Computed values

tetragonal (P42/nmc) Hf0.25Zr0.75O2 with uncompensated vacancies on 3.12% of the O sites, stress-free, one quasi-random Zr24Hf8O62 cell by DFT-LDA (remark: the same calculation in r2SCAN+rVV10 missed its lab check) -> mean static permittivity (at fixed strain) 44.1, lowest principal static permittivity (at fixed strain) 20.0, middle principal static permittivity (at fixed strain) 55.9, highest principal static permittivity (at fixed strain) 56.5
gas-phase dissociative ionization e⁻ + SnMe(OH)2 → Sn(OH)2⁺ + CH3 + 2 e⁻ by PBE0-D3(BJ)//ωB97X-D3(BJ) (remark: not checked against measurements) -> thermochemical threshold energy at 0 K 10.16 eV
amorphous indium gallium zinc oxide (In:Ga:Zn = 3:2:1 in atomic ratio) with interstitial oxygen, at a site where it rests at charge 0 as a peroxide ion, with O bonded to In at 2.14 Å, In at 2.14 Å, and O bonded to Zn at 1.96 Å, In at 2.24 Å, Zn at 2.30 Å, Fermi level at the conduction band minimum, against ½O2 by HSE06 (relaxed in HSE06) (remark: a learned potential made the glass; not checked against measurements, and a related check on crystals missed; one site in one model) -> formation energy (charge 0) 1.21 eV, formation energy (charge -1) 0.19 eV, formation energy (charge -2) -0.98 eV
orthorhombic HfNiGe (hafnium nickel germanide) (Pnma, no. 62), r2SCAN structure, axes b < a < c by r2SCAN meta-GGA -> ballistic conductance per area (across the (111) plane) 0.0711 ×10¹⁵ S/m²